Computed values

crystal; symmetry; theory; remark; highest Γ-point phonon frequency [cm-1]
ZnSiO3; C2/m; rigid-ion Morse (force field); "doubtful: it relaxed to a cell whose proportions differ from the given one's by over 8%; without LO-TO splitting"; 967
GaAlNP; P3m1; DFT-PBEsol; without LO-TO splitting; 663
Sc2AlN3; C2/m; MACE-MPA-0 (machine-learned potential); without LO-TO splitting; 617
LaSi2TaO8; I-4m2; MACE-MPA-0 (machine-learned potential); without LO-TO splitting; 1001
CoPtCu5; Cm; EAM (force field); without LO-TO splitting; 271
intermetallic FeCo4; C2/m; PET-OMat-S (machine-learned potential); without LO-TO splitting; 265
magnesium cadmium zinc oxide (MgCdZn2O4); P3m1; DFT-PBE; without LO-TO splitting; 563
ordered Ga0.2Al0.8P; Imm2; PET-OMAD-S+D3(BJ) (machine-learned potential); without LO-TO splitting; 455
ordered Hf0.5Zr0.5N; P4/mmm; DFT-PBEsol; without LO-TO splitting; 523
GaAl4P3As2; R3m; PET-OMAD-S (machine-learned potential); without LO-TO splitting; 448
Hf3S5Se; R3; PET-OMat-S+D3(BJ) (machine-learned potential); without LO-TO splitting; 323
PdNi3; Pmmm; DFT-PBEsol; without LO-TO splitting; 273